{"formula": "BaSrCa4Ru8Si8", "sg": "P-42m", "xc": "r²SCAN", "elastic shear modulus [GPa]": 52, "Young's modulus [GPa]": 135}
{"formula": "Hf₅Sc₁₈LaN₂₄", "sg": "I4/mmm, #139", "xc": "GGA-PBEsol", "elastic shear modulus [GPa]": 166, "Young's modulus [GPa]": 400}
{"formula": "V₆Sc₃C₈", "sg": "R3̄, #148", "xc": "r²SCAN", "elastic shear modulus [GPa]": 167, "Young's modulus [GPa]": 392}
{"formula": "Co₈NbHf₃", "sg": "R3m, #160", "xc": "r²SCAN", "elastic shear modulus [GPa]": 87, "Young's modulus [GPa]": 227}
{"formula": "SnGaZnSb₃", "sg": "Imm2, #44", "xc": "r2SCAN+rVV10", "elastic shear modulus [GPa]": 28, "Young's modulus [GPa]": 72}
{"formula": "WC-type zirconium monotelluride", "xc": "r2SCAN+rVV10", "elastic shear modulus [GPa]": 61, "Young's modulus [GPa]": 153}
{"formula": "Zr₂SiAsSe₂", "sg": "P4̄m2, #115", "xc": "r²SCAN", "elastic shear modulus [GPa]": 53, "Young's modulus [GPa]": 134}
{"formula": "Pd₅KGe₃", "sg": "Cmcm, #63", "xc": "r²SCAN", "elastic shear modulus [GPa]": 34, "Young's modulus [GPa]": 92}
{"formula": "T′-La2CuO4", "sg": "I4/mmm", "xc": "r2SCAN+U+rVV10", "elastic shear modulus [GPa]": 68, "Young's modulus [GPa]": 175, "expt.": "La2CuO4 (Cmce): shear modulus = 62.92 GPa (ceramic, corrected to zero porosity), Young's modulus = 161.1 GPa (ceramic, corrected to zero porosity)"}
{"formula": "OsCeRa₂O₆", "sg": "Fm3̄m, #225", "xc": "r²SCAN", "elastic shear modulus [GPa]": 66, "Young's modulus [GPa]": 172}
{"formula": "NiWP₆", "sg": "C2/m, #12", "xc": "r²SCAN", "elastic shear modulus [GPa]": 69, "Young's modulus [GPa]": 173}
{"formula": "ZnBeTi₂", "sg": "Fm3̄m, #225", "xc": "r²SCAN", "elastic shear modulus [GPa]": 64, "Young's modulus [GPa]": 164}